Simulation summary

CuGaHg2STe3 [Cm], +3.6% biaxial strain in the (001) plane by PBEsol -> longest center-to-vertex distance in the Te coordination polyhedron 2.814 angstrom, strain along the (001) plane normal -4.758 %
S2Se3TeZn6 [P1], +0.75% uniaxial strain along [001] by r²SCAN -> longest center-to-vertex distance in the Te coordination polyhedron 2.608 angstrom, mean transverse strain ε_trans -0.213 %
GePbSe2Sn2Te2 [Pm], -1.6% biaxial strain in the (001) plane by r2SCAN+rVV10 -> longest center-to-vertex distance in the Te coordination polyhedron 3.655 angstrom, strain along the (001) plane normal 0.601 %
CdLi2SSe2SiTe [Cm], +0.8% biaxial strain in the (001) plane by r²SCAN -> longest center-to-vertex distance in the Te coordination polyhedron 2.838 angstrom, strain along the (001) plane normal -0.978 %
FLaO3Te [P-1], +0.5% uniaxial strain along [100] by r²SCAN -> longest center-to-vertex distance in the Te coordination polyhedron 1.883 angstrom
AuGeTe4 [C2/m], -1.2% biaxial strain in the (010) plane by PBEsol -> longest center-to-vertex distance in the Te coordination polyhedron 3.218 angstrom, strain along the (010) plane normal 1.292 %
Cs2ScAlTe4 [C2], +2% biaxial strain in the (001) plane by r²SCAN -> longest center-to-vertex distance in the Te coordination polyhedron 2.776 angstrom, strain along the (001) plane normal -0.651 %
Ag4TeS7 [P1], +3.6% biaxial strain in the (001) plane by r²SCAN -> longest center-to-vertex distance in the Te coordination polyhedron 2.415 angstrom, strain along the (001) plane normal -3.011 %
BeMg3S2SeTe [Cm], +1.6% uniaxial strain along [010] by r²SCAN -> longest center-to-vertex distance in the Te coordination polyhedron 2.790 angstrom, mean transverse strain ε_trans -0.524 %
BeCdSeTe [Pmm2], +1.5% biaxial strain in the (100) plane by HSE06 -> longest center-to-vertex distance in the Te coordination polyhedron 2.487 angstrom, strain along the (100) plane normal -1.027 %
O2Te [C2], -1.5% biaxial strain in the (100) plane by r²SCAN -> longest center-to-vertex distance in the Te coordination polyhedron 1.971 angstrom, strain along the (100) plane normal 1.973 %
Ag2Ga2S3Te [C2], +1.5% biaxial strain in the (001) plane by HSE06 -> longest center-to-vertex distance in the Te coordination polyhedron 2.782 angstrom, strain along the (001) plane normal -1.574 %
HgSeTe3Zn3 [Pmm2] by HSE06 -> longest center-to-vertex distance in the Te coordination polyhedron 2.802 angstrom
Cd3Se3TeZn [Cm], -0.75% uniaxial strain along [100] by HSE06 -> longest center-to-vertex distance in the Te coordination polyhedron 2.804 angstrom, mean transverse strain ε_trans 0.254 %
Cu2SnTe3 [Imm2] by r²SCAN -> longest center-to-vertex distance in the Te coordination polyhedron 2.865 angstrom
Al2Cu2SSeTe2 [C2], +1.5% uniaxial strain along [010] by r²SCAN -> longest center-to-vertex distance in the Te coordination polyhedron 2.602 angstrom, mean transverse strain ε_trans -0.523 %